{"compound": "NiPd2O3", "space_group": "C2/c", "method": "r2SCAN+U", "mean atomic volume [Å^3/atom]": 12}
{"compound": "BeGa2O4", "space_group": "Fd-3m", "method": "DFT (r2SCAN)", "ΔEf [eV/atom]": -2.2}
{"compound": "FePd7Be8", "space_group": "Pm-3m", "method": "DFT (r2SCAN)", "ΔEf [eV/atom]": -0.5}
{"compound": "TiFeGe", "space_group": "Pnma", "method": "DFT (r2SCAN)", "modulus of elasticity in shear [GPa]": 79, "modulus of elasticity in tension [GPa]": 199}
{"compound": "ScSn2Bi3", "space_group": "Cm", "method": "r2SCAN+rVV10", "mean atomic volume [Å^3/atom]": 30}
{"compound": "Bi2Co2O5", "space_group": "Pba2", "method": "r2SCAN+U+rVV10", "theoretical band gap [eV]": 2.0}
{"compound": "InRuO4", "space_group": "P21/c", "method": "DFT (r2SCAN)", "theoretical Eg^dir [eV]": 0.81}
{"compound": "Mg5Si", "space_group": "P-3m1", "method": "DFT (r2SCAN)", "theoretical band gap [eV]": 0.0}